C15 ZrCo2 in Fd-3m, no. 227, ε_biax = +1.5% in the (001) plane; DFT (r2SCAN); density of states within about 0.2 eV of the Fermi level 1.245 states/eV per atom; energy relative to the unstrained cell 5.756 meV/atom; mean in-plane stress, positive in tension 4.384 GPa